Relaxed structures from a DFT study of these cases:
- bis(acetylacetonato)dicarbonylruthenium adsorbed on bare TiN(100)
- the reaction Ru(acac)2(CO)2 → C12H13O6Ru* + H* (by C-H scission, with the H going to the surface's N; Ru(acac)2(CO)2 = bis(acetylacetonato)dicarbonylruthenium) on bare TiN(100)
- the reaction Ru(acac)2(CO)2 → Ru(acac)(CO)2* + acac* (Ru(acac)2(CO)2 = bis(acetylacetonato)dicarbonylruthenium) on bare TiN(100)

They can include metastable forms and reference structures, such as a clean host or a free molecule. Learned potentials proposed many of the starting structures, and made any amorphous part.

A slab (C12H14N80O6RuTi80), relaxed in r2SCAN+rVV10 with the first 80 atoms held:
193
Lattice="13.3585 0 0 0 13.3585 0 0 0 30" pbc="T T F"
N 0 0 6
N 6.679 0 6
Ti 4.676 0.668 6
Ti 11.355 0.668 6
N 2.672 1.336 6
N 9.351 1.336 6
Ti 0.668 2.004 6
Ti 7.347 2.004 6
N 5.343 2.672 6
N 12.023 2.672 6
Ti 3.34 3.34 6
Ti 10.019 3.34 6
N 1.336 4.008 6
N 8.015 4.008 6
Ti 6.011 4.676 6
Ti 12.691 4.676 6
N 4.008 5.343 6
N 10.687 5.343 6
Ti 2.004 6.011 6
Ti 8.683 6.011 6
N 0 6.679 6
N 6.679 6.679 6
Ti 4.676 7.347 6
Ti 11.355 7.347 6
N 2.672 8.015 6
N 9.351 8.015 6
Ti 0.668 8.683 6
Ti 7.347 8.683 6
N 5.343 9.351 6
N 12.023 9.351 6
Ti 3.34 10.019 6
Ti 10.019 10.019 6
N 1.336 10.687 6
N 8.015 10.687 6
Ti 6.011 11.355 6
Ti 12.691 11.355 6
N 4.008 12.023 6
N 10.687 12.023 6
Ti 2.004 12.691 6
Ti 8.683 12.691 6
Ti 0 0 8.112
Ti 6.679 0 8.112
N 4.676 0.668 8.112
N 11.355 0.668 8.112
Ti 2.672 1.336 8.112
Ti 9.351 1.336 8.112
N 0.668 2.004 8.112
N 7.347 2.004 8.112
Ti 5.343 2.672 8.112
Ti 12.023 2.672 8.112
N 3.34 3.34 8.112
N 10.019 3.34 8.112
Ti 1.336 4.008 8.112
Ti 8.015 4.008 8.112
N 6.011 4.676 8.112
N 12.691 4.676 8.112
Ti 4.008 5.343 8.112
Ti 10.687 5.343 8.112
N 2.004 6.011 8.112
N 8.683 6.011 8.112
Ti 0 6.679 8.112
Ti 6.679 6.679 8.112
N 4.676 7.347 8.112
N 11.355 7.347 8.112
Ti 2.672 8.015 8.112
Ti 9.351 8.015 8.112
N 0.668 8.683 8.112
N 7.347 8.683 8.112
Ti 5.343 9.351 8.112
Ti 12.023 9.351 8.112
N 3.34 10.019 8.112
N 10.019 10.019 8.112
Ti 1.336 10.687 8.112
Ti 8.015 10.687 8.112
N 6.011 11.355 8.112
N 12.691 11.355 8.112
Ti 4.008 12.023 8.112
Ti 10.687 12.023 8.112
N 2.004 12.691 8.112
N 8.683 12.691 8.112
N 6.673 0 10.237
Ti 4.649 0.655 10.238
Ti 11.367 0.663 10.226
N 2.672 1.334 10.238
N 9.354 1.332 10.237
Ti 0.681 1.975 10.234
Ti 7.348 2.004 10.225
N 5.342 2.67 10.237
N 12.026 2.667 10.235
Ti 3.338 3.334 10.226
Ti 10.013 3.335 10.221
N 1.335 4.006 10.236
N 8.014 4.009 10.236
Ti 6.015 4.682 10.222
Ti 12.687 4.672 10.222
N 4.008 5.344 10.235
N 10.688 5.344 10.237
Ti 2.01 6.028 10.222
Ti 8.688 6.011 10.225
N 0 6.681 10.235
N 6.679 6.684 10.237
Ti 4.667 7.354 10.225
Ti 11.357 7.36 10.229
N 2.671 8.022 10.24
N 9.351 8.016 10.238
Ti 0.67 8.694 10.236
Ti 7.348 8.686 10.227
N 5.339 9.355 10.244
N 12.027 9.355 10.245
Ti 10.032 10.015 10.228
N 8.014 10.689 10.239
Ti 5.995 11.36 10.226
Ti 12.709 11.356 10.248
N 10.693 12.021 10.243
Ti 2.003 12.685 10.228
Ti 8.684 12.689 10.224
Ti 3.326 10.03 10.251
N 1.336 10.684 10.274
N 4.001 12.02 10.271
N 0.003 13.352 10.268
Ti 9.345 1.338 12.232
Ti 5.357 2.684 12.227
Ti 12.025 2.666 12.227
Ti 1.333 4.025 12.222
Ti 8.017 4.011 12.233
Ti 4.011 5.338 12.229
Ti 10.688 5.339 12.232
Ti 6.677 6.68 12.232
Ti 13.353 6.68 12.226
Ti 9.35 8.012 12.236
Ti 5.343 9.359 12.241
Ti 8.022 10.687 12.231
Ti 10.688 12.029 12.238
Ti 6.674 13.356 12.229
N 4.698 0.686 12.33
Ti 2.681 1.372 12.303
N 0.657 2.03 12.327
Ti 2.686 7.992 12.298
N 0.66 8.661 12.327
Ti 12.003 9.353 12.309
N 2.003 12.689 12.264
N 11.349 0.669 12.373
N 7.347 2.006 12.39
N 10.019 3.338 12.387
N 3.343 3.35 12.388
N 6.016 4.679 12.389
N 12.69 4.674 12.385
N 2.001 5.998 12.358
N 8.684 6.011 12.387
N 4.689 7.342 12.367
N 11.348 7.334 12.371
N 7.348 8.684 12.386
N 3.35 10.014 12.371
N 10.005 10.021 12.372
Ti 1.335 10.661 12.365
N 6.015 11.356 12.376
N 12.682 11.358 12.365
Ti 3.982 12.013 12.395
N 8.682 12.692 12.387
Ti 0.011 13.329 12.389
O 0.424 0.064 14.408
O 3.689 12.368 14.418
O 2.59 7.934 14.539
O 12.104 9.401 14.562
C 3.657 0.199 14.844
C 1.142 1.013 14.833
C 2.566 1.121 14.857
C 2.063 8.919 14.933
H 12.748 2.225 15.034
C 13.12 9.849 14.977
H 5.788 0.171 15.062
H 5.064 1.787 15.337
H 2.871 2.071 15.285
H 0.916 3.133 15.285
C 0.403 2.181 15.439
C 4.932 0.712 15.471
Ru 1.336 10.382 15.649
H 4.894 0.515 16.547
H 0.322 2.023 16.518
O 3.121 10.715 16.675
O 0.57 11.888 16.859
H 5.492 11.506 17.302
C 3.384 11.537 17.603
C 1.127 12.534 17.799
H 12.77 0.44 17.968
C 4.789 11.465 18.136
C 2.477 12.447 18.16
C 0.211 0.06 18.603
H 4.933 10.499 18.625
H 5.011 12.259 18.848
H 2.821 13.071 18.974
H 0.742 0.881 19.084
H 13.103 12.815 19.387

A slab (C12H14N80O6RuTi80), relaxed in r2SCAN+rVV10 with the first 80 atoms held:
193
Lattice="13.3585 0 0 0 13.3585 0 0 0 30" pbc="T T F"
N 0 0 6
N 6.679 0 6
Ti 4.676 0.668 6
Ti 11.355 0.668 6
N 2.672 1.336 6
N 9.351 1.336 6
Ti 0.668 2.004 6
Ti 7.347 2.004 6
N 5.343 2.672 6
N 12.023 2.672 6
Ti 3.34 3.34 6
Ti 10.019 3.34 6
N 1.336 4.008 6
N 8.015 4.008 6
Ti 6.011 4.676 6
Ti 12.691 4.676 6
N 4.008 5.343 6
N 10.687 5.343 6
Ti 2.004 6.011 6
Ti 8.683 6.011 6
N 0 6.679 6
N 6.679 6.679 6
Ti 4.676 7.347 6
Ti 11.355 7.347 6
N 2.672 8.015 6
N 9.351 8.015 6
Ti 0.668 8.683 6
Ti 7.347 8.683 6
N 5.343 9.351 6
N 12.023 9.351 6
Ti 3.34 10.019 6
Ti 10.019 10.019 6
N 1.336 10.687 6
N 8.015 10.687 6
Ti 6.011 11.355 6
Ti 12.691 11.355 6
N 4.008 12.023 6
N 10.687 12.023 6
Ti 2.004 12.691 6
Ti 8.683 12.691 6
Ti 0 0 8.112
Ti 6.679 0 8.112
N 4.676 0.668 8.112
N 11.355 0.668 8.112
Ti 2.672 1.336 8.112
Ti 9.351 1.336 8.112
N 0.668 2.004 8.112
N 7.347 2.004 8.112
Ti 5.343 2.672 8.112
Ti 12.023 2.672 8.112
N 3.34 3.34 8.112
N 10.019 3.34 8.112
Ti 1.336 4.008 8.112
Ti 8.015 4.008 8.112
N 6.011 4.676 8.112
N 12.691 4.676 8.112
Ti 4.008 5.343 8.112
Ti 10.687 5.343 8.112
N 2.004 6.011 8.112
N 8.683 6.011 8.112
Ti 0 6.679 8.112
Ti 6.679 6.679 8.112
N 4.676 7.347 8.112
N 11.355 7.347 8.112
Ti 2.672 8.015 8.112
Ti 9.351 8.015 8.112
N 0.668 8.683 8.112
N 7.347 8.683 8.112
Ti 5.343 9.351 8.112
Ti 12.023 9.351 8.112
N 3.34 10.019 8.112
N 10.019 10.019 8.112
Ti 1.336 10.687 8.112
Ti 8.015 10.687 8.112
N 6.011 11.355 8.112
N 12.691 11.355 8.112
Ti 4.008 12.023 8.112
Ti 10.687 12.023 8.112
N 2.004 12.691 8.112
N 8.683 12.691 8.112
N 6.676 0.001 10.24
Ti 4.652 0.673 10.229
Ti 11.36 0.66 10.238
N 9.353 1.336 10.235
Ti 0.69 1.987 10.234
Ti 7.351 2.003 10.216
N 5.347 2.676 10.236
N 12.026 2.668 10.241
Ti 3.337 3.34 10.212
Ti 10.014 3.342 10.222
N 1.334 4.014 10.237
N 8.015 4.008 10.235
Ti 6.017 4.68 10.221
Ti 12.687 4.673 10.215
N 4.01 5.348 10.238
N 10.688 5.34 10.235
Ti 2.01 6.026 10.226
Ti 8.689 6.01 10.221
N 0.002 6.682 10.229
N 6.678 6.679 10.236
Ti 11.351 7.34 10.219
Ti 4.666 7.356 10.232
N 2.675 8.016 10.246
N 9.353 8.017 10.236
Ti 0.693 8.698 10.226
Ti 7.35 8.677 10.22
N 5.342 9.35 10.236
N 12.022 9.35 10.229
Ti 3.323 10.019 10.238
Ti 10.012 10.024 10.215
N 8.012 10.688 10.236
Ti 6.003 11.352 10.238
Ti 12.707 11.362 10.23
N 10.687 12.02 10.234
Ti 2.003 12.682 10.199
Ti 8.686 12.693 10.215
N 0.006 -0.001 10.261
N 2.67 1.329 10.262
N 1.336 10.696 10.26
N 4.003 12.022 10.255
Ti 6.69 0.016 12.232
Ti 9.361 1.335 12.232
Ti 5.369 2.673 12.228
Ti 12.026 2.687 12.232
Ti 1.313 4.027 12.23
Ti 8.015 4.006 12.232
Ti 4.008 5.334 12.232
Ti 10.69 5.339 12.232
Ti -0.001 6.684 12.221
Ti 6.681 6.677 12.228
Ti 9.352 8.019 12.231
Ti 5.363 9.33 12.239
Ti 12.002 9.353 12.213
Ti 8.006 10.693 12.23
Ti 10.67 12.007 12.237
Ti 13.254 0.006 12.281
N 4.697 0.668 12.342
Ti 2.717 1.495 12.34
Ti 2.701 8.021 12.314
N 0.64 8.644 12.291
N 3.345 10.023 12.341
Ti 1.278 10.582 12.342
Ti 4.1 11.964 12.266
N 11.349 0.673 12.394
N 0.654 2.014 12.357
N 7.353 2.006 12.383
N 10.017 3.345 12.385
N 3.35 3.371 12.394
N 6.023 4.68 12.384
N 12.687 4.678 12.386
N 2.003 6.014 12.392
N 8.686 6.01 12.383
N 4.695 7.337 12.377
N 11.347 7.344 12.381
N 7.357 8.675 12.38
N 10.009 10.014 12.383
N 12.665 11.348 12.357
N 6.019 11.355 12.402
N 8.681 12.693 12.382
N 1.989 12.641 12.688
C 2.241 12.992 14.033
O 2.568 0.869 14.223
O 1.061 10.131 14.484
H 12.819 8.135 14.644
C 1.451 8.933 14.839
H 5.935 9.67 14.769
H 10.639 11.607 14.829
H 5.354 7.986 14.983
C 2.791 8.584 14.992
H 11.061 13.334 14.992
H 0.714 6.92 15.068
H 3.016 7.549 15.233
C 0.382 7.954 15.202
C 3.842 9.524 15.21
C 5.252 9.015 15.324
O 3.706 10.766 15.404
O 13.338 12.502 15.397
Ru 1.898 11.785 15.548
C 11 12.384 15.522
C 12.36 11.974 16.026
H 0.141 8.087 16.262
H 10.263 12.446 16.322
H 5.572 9.082 16.368
C 2.528 13.077 16.658
C 12.417 11.069 17.089
O 1.372 10.502 17.204
O 2.916 0.514 17.399
H 11.466 10.823 17.542
C 0.191 10.436 17.642
H 0.608 8.683 18.794
C 0 9.585 18.871
H 12.316 9.322 19.044
H 0.364 10.141 19.739

A slab (C12H14N80O6RuTi80), relaxed in r2SCAN+rVV10 with the first 80 atoms held:
193
Lattice="13.3585 0 0 0 13.3585 0 0 0 30" pbc="T T F"
N 0 0 6
N 6.679 0 6
Ti 4.676 0.668 6
Ti 11.355 0.668 6
N 2.672 1.336 6
N 9.351 1.336 6
Ti 0.668 2.004 6
Ti 7.347 2.004 6
N 5.343 2.672 6
N 12.023 2.672 6
Ti 3.34 3.34 6
Ti 10.019 3.34 6
N 1.336 4.008 6
N 8.015 4.008 6
Ti 6.011 4.676 6
Ti 12.691 4.676 6
N 4.008 5.343 6
N 10.687 5.343 6
Ti 2.004 6.011 6
Ti 8.683 6.011 6
N 0 6.679 6
N 6.679 6.679 6
Ti 4.676 7.347 6
Ti 11.355 7.347 6
N 2.672 8.015 6
N 9.351 8.015 6
Ti 0.668 8.683 6
Ti 7.347 8.683 6
N 5.343 9.351 6
N 12.023 9.351 6
Ti 3.34 10.019 6
Ti 10.019 10.019 6
N 1.336 10.687 6
N 8.015 10.687 6
Ti 6.011 11.355 6
Ti 12.691 11.355 6
N 4.008 12.023 6
N 10.687 12.023 6
Ti 2.004 12.691 6
Ti 8.683 12.691 6
Ti 0 0 8.112
Ti 6.679 0 8.112
N 4.676 0.668 8.112
N 11.355 0.668 8.112
Ti 2.672 1.336 8.112
Ti 9.351 1.336 8.112
N 0.668 2.004 8.112
N 7.347 2.004 8.112
Ti 5.343 2.672 8.112
Ti 12.023 2.672 8.112
N 3.34 3.34 8.112
N 10.019 3.34 8.112
Ti 1.336 4.008 8.112
Ti 8.015 4.008 8.112
N 6.011 4.676 8.112
N 12.691 4.676 8.112
Ti 4.008 5.343 8.112
Ti 10.687 5.343 8.112
N 2.004 6.011 8.112
N 8.683 6.011 8.112
Ti 0 6.679 8.112
Ti 6.679 6.679 8.112
N 4.676 7.347 8.112
N 11.355 7.347 8.112
Ti 2.672 8.015 8.112
Ti 9.351 8.015 8.112
N 0.668 8.683 8.112
N 7.347 8.683 8.112
Ti 5.343 9.351 8.112
Ti 12.023 9.351 8.112
N 3.34 10.019 8.112
N 10.019 10.019 8.112
Ti 1.336 10.687 8.112
Ti 8.015 10.687 8.112
N 6.011 11.355 8.112
N 12.691 11.355 8.112
Ti 4.008 12.023 8.112
Ti 10.687 12.023 8.112
N 2.004 12.691 8.112
N 8.683 12.691 8.112
N 0.004 0 10.238
N 6.681 0.005 10.237
Ti 4.681 0.683 10.233
Ti 11.362 0.667 10.225
N 2.676 1.339 10.244
N 9.349 1.338 10.238
Ti 0.675 2.004 10.229
Ti 7.337 2.03 10.224
N 12.022 2.672 10.239
Ti 3.363 3.349 10.222
Ti 10.004 3.344 10.226
N 1.34 4.006 10.243
Ti 6.01 4.671 10.246
Ti 12.69 4.674 10.226
N 10.682 5.344 10.239
Ti 2.013 6.008 10.211
Ti 8.664 5.996 10.233
N 13.357 6.679 10.237
Ti 4.682 7.329 10.228
Ti 11.347 7.349 10.224
N 2.673 8.014 10.236
N 9.346 8.011 10.24
Ti 0.664 8.685 10.228
Ti 7.346 8.676 10.233
N 5.343 9.345 10.239
N 12.02 9.351 10.238
Ti 3.34 10.018 10.225
Ti 10.019 10.022 10.226
N 1.336 10.686 10.237
N 8.014 10.686 10.238
Ti 6.011 11.353 10.224
Ti 12.691 11.355 10.226
N 4.01 12.026 10.237
N 10.688 12.024 10.237
Ti 2.004 12.687 10.226
Ti 8.684 12.691 10.224
N 5.346 2.675 10.269
N 8.013 4.009 10.267
N 4.01 5.343 10.254
N 6.678 6.676 10.257
Ti 0.003 -0.001 12.237
Ti 2.674 1.338 12.242
Ti 9.355 1.328 12.228
Ti 12.03 2.669 12.232
Ti 1.329 4.01 12.247
Ti 10.686 5.344 12.233
Ti 13.352 6.679 12.231
Ti 2.667 8.023 12.232
Ti 9.351 8.018 12.236
Ti 5.346 9.357 12.232
Ti 12.022 9.351 12.236
Ti 1.335 10.687 12.236
Ti 8.017 10.687 12.234
Ti 4.006 12.019 12.231
Ti 10.688 12.023 12.235
Ti 6.685 13.351 12.227
N 7.363 1.984 12.317
N 3.329 3.316 12.315
N 10.041 3.329 12.349
N 6.006 4.686 12.336
N 1.971 6.028 12.307
Ti 6.681 6.68 12.31
N 4.669 7.366 12.344
N 4.677 0.655 12.369
N 11.359 0.667 12.39
N 0.672 2.003 12.391
Ti 5.351 2.675 12.385
Ti 8.019 4.01 12.395
N 12.688 4.676 12.387
Ti 3.978 5.353 12.374
N 8.695 6.022 12.356
N 11.351 7.349 12.387
N 0.664 8.684 12.39
N 7.349 8.692 12.381
N 3.34 10.021 12.388
N 10.019 10.02 12.389
N 6.012 11.355 12.39
N 12.691 11.355 12.388
N 2.006 12.688 12.389
N 8.685 12.689 12.386
O 3.69 5.299 14.277
O 8.121 3.919 14.422
O 5.589 2.69 14.472
O 6.678 6.567 14.758
H 4.922 0.187 14.987
H 2.407 7.736 15.035
H 10.493 3.35 15.25
H 4.179 7.686 15.214
C 6.186 1.861 15.265
H 0.779 2.172 15.33
C 8.391 3.028 15.284
C 6.062 5.725 15.295
C 3.185 5.791 15.474
C 7.529 1.975 15.635
C 3.243 7.285 15.6
C 5.343 0.758 15.822
Ru 4.827 4.479 15.766
C 1.957 5.108 15.886
O 3.209 3.159 15.976
C 9.709 3.17 15.991
C 2.043 3.749 16.011
H 1.042 5.66 16.07
C 0.859 2.847 16.189
H 4.49 1.203 16.342
H 13.292 3.417 16.273
H 7.893 1.266 16.368
H 5.897 0.097 16.484
H 9.96 2.306 16.603
H 9.667 4.055 16.632
H 3.122 7.591 16.639
H 0.986 2.227 17.079
C 5.46 4.266 17.499
O 5.861 4.199 18.579

A slab (C12H14N80O6RuTi80), relaxed in r2SCAN+rVV10 with the first 80 atoms held:
193
Lattice="13.3585 0 0 0 13.3585 0 0 0 30" pbc="T T F"
N 0 0 6
N 6.679 0 6
Ti 4.676 0.668 6
Ti 11.355 0.668 6
N 2.672 1.336 6
N 9.351 1.336 6
Ti 0.668 2.004 6
Ti 7.347 2.004 6
N 5.343 2.672 6
N 12.023 2.672 6
Ti 3.34 3.34 6
Ti 10.019 3.34 6
N 1.336 4.008 6
N 8.015 4.008 6
Ti 6.011 4.676 6
Ti 12.691 4.676 6
N 4.008 5.343 6
N 10.687 5.343 6
Ti 2.004 6.011 6
Ti 8.683 6.011 6
N 0 6.679 6
N 6.679 6.679 6
Ti 4.676 7.347 6
Ti 11.355 7.347 6
N 2.672 8.015 6
N 9.351 8.015 6
Ti 0.668 8.683 6
Ti 7.347 8.683 6
N 5.343 9.351 6
N 12.023 9.351 6
Ti 3.34 10.019 6
Ti 10.019 10.019 6
N 1.336 10.687 6
N 8.015 10.687 6
Ti 6.011 11.355 6
Ti 12.691 11.355 6
N 4.008 12.023 6
N 10.687 12.023 6
Ti 2.004 12.691 6
Ti 8.683 12.691 6
Ti 0 0 8.112
Ti 6.679 0 8.112
N 4.676 0.668 8.112
N 11.355 0.668 8.112
Ti 2.672 1.336 8.112
Ti 9.351 1.336 8.112
N 0.668 2.004 8.112
N 7.347 2.004 8.112
Ti 5.343 2.672 8.112
Ti 12.023 2.672 8.112
N 3.34 3.34 8.112
N 10.019 3.34 8.112
Ti 1.336 4.008 8.112
Ti 8.015 4.008 8.112
N 6.011 4.676 8.112
N 12.691 4.676 8.112
Ti 4.008 5.343 8.112
Ti 10.687 5.343 8.112
N 2.004 6.011 8.112
N 8.683 6.011 8.112
Ti 0 6.679 8.112
Ti 6.679 6.679 8.112
N 4.676 7.347 8.112
N 11.355 7.347 8.112
Ti 2.672 8.015 8.112
Ti 9.351 8.015 8.112
N 0.668 8.683 8.112
N 7.347 8.683 8.112
Ti 5.343 9.351 8.112
Ti 12.023 9.351 8.112
N 3.34 10.019 8.112
N 10.019 10.019 8.112
Ti 1.336 10.687 8.112
Ti 8.015 10.687 8.112
N 6.011 11.355 8.112
N 12.691 11.355 8.112
Ti 4.008 12.023 8.112
Ti 10.687 12.023 8.112
N 2.004 12.691 8.112
N 8.683 12.691 8.112
N 6.686 -0.001 10.242
N 13.357 0.007 10.23
Ti 11.337 0.639 10.215
Ti 4.681 0.676 10.222
N 2.675 1.339 10.233
Ti 0.669 2.006 10.228
Ti 7.367 2.002 10.234
N 5.349 2.669 10.235
N 12.021 2.676 10.232
Ti 10.012 3.326 10.223
Ti 3.344 3.35 10.218
N 1.336 4.014 10.235
N 8.017 4.003 10.237
Ti 6.013 4.664 10.222
Ti 12.692 4.692 10.217
N 4.008 5.347 10.235
N 10.684 5.345 10.228
Ti 1.999 6.017 10.222
Ti 8.676 6 10.218
N 0.002 6.689 10.227
N 6.68 6.68 10.233
Ti 4.68 7.346 10.226
Ti 11.366 7.367 10.227
N 2.67 8.017 10.24
N 9.345 8.017 10.24
Ti 7.341 8.707 10.219
N 5.343 9.35 10.225
Ti 3.346 10.018 10.22
Ti 10.025 10.041 10.232
Ti 6.031 11.344 10.215
N 4.015 12.026 10.232
Ti 1.992 12.677 10.216
Ti 8.693 12.671 10.228
N 9.351 1.327 10.259
Ti 0.652 8.707 10.251
N 12.016 9.356 10.277
N 1.338 10.69 10.281
N 8.015 10.684 10.271
Ti 12.678 11.364 10.265
N 10.689 12.014 10.28
Ti 6.691 0.005 12.234
Ti 0.017 0.138 12.247
Ti 2.694 1.351 12.223
Ti 5.347 2.67 12.232
Ti 12.013 2.719 12.219
Ti 1.337 4.004 12.232
Ti 8.022 3.997 12.237
Ti 4.002 5.343 12.232
Ti 10.68 5.349 12.216
Ti 0.013 6.663 12.242
Ti 6.678 6.664 12.221
Ti 2.675 7.996 12.233
Ti 9.317 8.007 12.225
Ti 5.328 9.347 12.235
Ti 4.019 12.057 12.216
N 11.385 0.704 12.255
Ti 9.377 1.348 12.333
N 7.332 8.647 12.334
N 9.992 9.992 12.346
N 5.985 11.367 12.325
N 2.033 12.728 12.315
N 4.68 0.674 12.385
N 0.676 2.034 12.4
N 7.347 2.006 12.39
N 3.349 3.347 12.385
N 10.024 3.348 12.376
N 6.012 4.671 12.382
N 12.689 4.682 12.38
N 2.011 6.012 12.388
N 8.671 6.003 12.384
N 4.679 7.333 12.384
N 11.331 7.325 12.356
N 0.672 8.679 12.37
Ti 11.963 9.222 12.398
N 3.355 10.019 12.409
Ti 1.47 10.643 12.374
N 12.7 11.396 12.373
N 8.662 12.684 12.356
Ti 7.962 10.66 12.455
Ti 10.564 11.982 12.484
C 12.926 11.634 13.747
O 0.702 11.155 14.18
O 7.783 10.565 14.406
O 9.898 1.002 14.534
H 0.401 7.088 14.506
H 11.993 6.752 14.572
H 5.851 8.617 14.564
O 11.936 9.346 14.566
C 10.542 13.345 14.615
H 5.191 10.267 14.741
Ru 11.327 11.787 14.936
C 12.839 7.177 15.108
C 5.813 9.5 15.217
C 12.598 8.637 15.422
C 7.207 10.038 15.42
H 13.021 6.6 16.013
H 5.335 9.198 16.147
O 9.696 11.182 16.12
C 13.13 9.077 16.622
C 7.808 9.937 16.664
O 12.503 11.362 16.684
C 9.1 10.462 16.943
H 0.298 8.331 17.203
C 13.12 10.387 17.16
H 7.269 9.431 17.454
H 10.576 9.444 18.077
H 1.533 11.068 18.109
C 9.76 10.15 18.261
C 0.57 10.644 18.406
H 10.209 11.057 18.666
H 0.759 9.738 18.979
H 9.072 9.712 18.982
H 0.064 11.384 19.025

A slab (C12H14N80O6RuTi80), relaxed in r2SCAN+rVV10 with the first 80 atoms held:
193
Lattice="13.3585 0 0 0 13.3585 0 0 0 30" pbc="T T F"
N 0 0 6
N 6.679 0 6
Ti 4.676 0.668 6
Ti 11.355 0.668 6
N 2.672 1.336 6
N 9.351 1.336 6
Ti 0.668 2.004 6
Ti 7.347 2.004 6
N 5.343 2.672 6
N 12.023 2.672 6
Ti 3.34 3.34 6
Ti 10.019 3.34 6
N 1.336 4.008 6
N 8.015 4.008 6
Ti 6.011 4.676 6
Ti 12.691 4.676 6
N 4.008 5.343 6
N 10.687 5.343 6
Ti 2.004 6.011 6
Ti 8.683 6.011 6
N 0 6.679 6
N 6.679 6.679 6
Ti 4.676 7.347 6
Ti 11.355 7.347 6
N 2.672 8.015 6
N 9.351 8.015 6
Ti 0.668 8.683 6
Ti 7.347 8.683 6
N 5.343 9.351 6
N 12.023 9.351 6
Ti 3.34 10.019 6
Ti 10.019 10.019 6
N 1.336 10.687 6
N 8.015 10.687 6
Ti 6.011 11.355 6
Ti 12.691 11.355 6
N 4.008 12.023 6
N 10.687 12.023 6
Ti 2.004 12.691 6
Ti 8.683 12.691 6
Ti 0 0 8.112
Ti 6.679 0 8.112
N 4.676 0.668 8.112
N 11.355 0.668 8.112
Ti 2.672 1.336 8.112
Ti 9.351 1.336 8.112
N 0.668 2.004 8.112
N 7.347 2.004 8.112
Ti 5.343 2.672 8.112
Ti 12.023 2.672 8.112
N 3.34 3.34 8.112
N 10.019 3.34 8.112
Ti 1.336 4.008 8.112
Ti 8.015 4.008 8.112
N 6.011 4.676 8.112
N 12.691 4.676 8.112
Ti 4.008 5.343 8.112
Ti 10.687 5.343 8.112
N 2.004 6.011 8.112
N 8.683 6.011 8.112
Ti 0 6.679 8.112
Ti 6.679 6.679 8.112
N 4.676 7.347 8.112
N 11.355 7.347 8.112
Ti 2.672 8.015 8.112
Ti 9.351 8.015 8.112
N 0.668 8.683 8.112
N 7.347 8.683 8.112
Ti 5.343 9.351 8.112
Ti 12.023 9.351 8.112
N 3.34 10.019 8.112
N 10.019 10.019 8.112
Ti 1.336 10.687 8.112
Ti 8.015 10.687 8.112
N 6.011 11.355 8.112
N 12.691 11.355 8.112
Ti 4.008 12.023 8.112
Ti 10.687 12.023 8.112
N 2.004 12.691 8.112
N 8.683 12.691 8.112
N 0.002 0.002 10.238
N 6.679 0.004 10.239
Ti 4.678 0.68 10.23
Ti 11.354 0.661 10.224
N 2.672 1.341 10.239
N 9.35 1.338 10.237
Ti 0.672 2.02 10.226
Ti 7.338 2.006 10.234
N 12.026 2.674 10.238
Ti 10.021 3.336 10.224
Ti 3.338 3.363 10.23
N 8.013 4.008 10.238
Ti 6 4.68 10.234
Ti 12.716 4.689 10.22
N 10.689 5.342 10.235
Ti 2.003 6.009 10.241
Ti 8.669 6.016 10.227
N 6.676 6.679 10.236
Ti 4.668 7.333 10.229
Ti 11.373 7.341 10.223
N 9.355 8.014 10.236
Ti 0.679 8.661 10.241
Ti 7.342 8.675 10.223
N 12.026 9.347 10.239
N 5.341 9.351 10.237
Ti 3.331 10.008 10.235
Ti 10.016 10.021 10.224
N 1.335 10.679 10.237
N 8.013 10.688 10.236
Ti 12.696 11.347 10.229
Ti 6.013 11.363 10.223
N 4.008 12.023 10.237
N 10.688 12.02 10.237
Ti 2.004 12.684 10.227
Ti 8.684 12.696 10.224
N 5.34 2.677 10.252
N 1.34 4.008 10.262
N 4.004 5.347 10.252
N 0.003 6.679 10.266
N 2.674 8.009 10.266
Ti 6.681 0.003 12.238
Ti 2.667 1.336 12.23
Ti 9.352 1.336 12.234
Ti 12.02 2.67 12.228
Ti 8.015 4.005 12.232
Ti 10.676 5.34 12.22
Ti 9.347 8.019 12.226
Ti 12.019 9.347 12.231
Ti 5.348 9.359 12.225
Ti 1.34 10.684 12.238
Ti 8.015 10.688 12.231
Ti 4.01 12.031 12.229
Ti 10.686 12.021 12.234
Ti 13.356 13.352 12.229
Ti 5.338 2.665 12.295
N 3.339 3.328 12.323
N 6.025 4.669 12.334
N 12.671 4.66 12.313
Ti 4.02 5.351 12.35
N 2.004 6.014 12.32
Ti 6.703 6.691 12.286
N 4.686 7.377 12.306
Ti 2.677 8.006 12.343
N 4.673 0.663 12.385
N 11.355 0.665 12.389
N 0.659 1.986 12.361
N 7.353 2.004 12.391
N 10.021 3.338 12.384
Ti 1.344 4.017 12.384
N 8.693 6.01 12.381
Ti 0.009 6.677 12.398
N 11.334 7.35 12.352
N 0.664 8.689 12.373
N 7.351 8.697 12.374
N 3.35 10.026 12.378
N 10.019 10.018 12.39
N 6.013 11.36 12.386
N 12.689 11.352 12.394
N 2.004 12.69 12.393
N 8.684 12.691 12.388
O 1.299 4.025 14.41
O 13.259 6.527 14.411
O 6.44 6.624 14.567
C 5.335 6.221 14.717
O 2.784 7.599 14.719
H 0.963 9.748 14.701
O 5.004 2.982 14.76
H 2.69 10.162 14.784
C 4.454 3.995 14.989
Ru 3.699 5.638 15.079
H 10.884 7.241 15.172
C 0.445 3.757 15.315
C 12.549 5.922 15.273
C 1.862 9.711 15.333
H 0.823 1.664 15.361
C 2.162 8.27 15.631
C 12.731 4.587 15.671
C 11.484 6.747 15.942
C 0.681 2.483 16.072
H 1.66 10.275 16.241
H 12.069 4.22 16.445
H 11.969 7.539 16.521
H 1.616 2.593 16.629
H 10.839 6.166 16.598
O 2.301 5.475 16.654
H 13.235 2.24 16.764
C 1.724 7.769 16.853
C 1.745 6.428 17.271
H 1.237 8.476 17.512
H 0.35 5.248 18.351
C 1.058 6.053 18.555
H 0.537 6.889 19.016
H 1.8 5.66 19.254
